Compound & Symmetry & System & Theory & Remark & Result \\
\hline
Ag2CuNTe4 & P-421m & - & DFT (r2SCAN) & - & cell volume per atom 25.6 Å³ per atom \\
La4FeCuCo2Ge8 & Cm & at 7.5 GPa & DFT (PBEsol) & - & cell volume per atom 17.8 Å³ per atom \\
Cs2Rb2KCuSb2 & R-3m & (10-10) plane strained biaxially by -2% & DFT (r2SCAN) & - & cell volume per atom 40.3 Å³ per atom \\
1T-PdSe2 & P-3m1 & [1-100] axis strained uniaxially by +1% & HSEsol & - & DOS within ~0.2 eV of EF 0.286 states/eV per atom; average Fermi velocity 5.748 10⁵ m/s; ΔE vs. the undeformed cell 0.669 meV atom⁻¹; σ (uniaxial, tension positive) 1.140 GPa \\
ScRhCoSi2 & C2 & [100] axis strained uniaxially by -1% & DFT (r2SCAN) & - & cell volume per atom 14.4 Å³ per atom \\
ZrTiS3Se & Cm & - & rev-vdW-DF2 & - & E_f -1.49 eV per atom \\
Ga2CS & I-42d & - & DFT (r2SCAN) & - & calculated Eg 2.05 eV \\
LiYbCu2P2 & P-3m1 & - & DFT-LDA & doubtful: differences from other cells or methods may come from unequal k-meshes, smearings or other settings & E_f -0.87 eV per atom \\
Ge3Si4C3 & R3m & [11-20] axis strained uniaxially by +1.5% & DFT (PBEsol) & - & cell volume per atom 14.9 Å³ per atom \\
NaBaVF6 & P312 & -0.5% biaxial strain in the (0001) plane & hybrid DFT (HSE06) & - & cell volume per atom 16.5 Å³ per atom \\
SbTe2 & C2/m & - & PET-OMat-S (machine-learned potential) & - & cell volume per atom 33.8 Å³ per atom \\
RuPt2Ni2Co5 & P4mm & - & PET-OMat-S (machine-learned potential) & - & E_f 0.12 eV per atom \\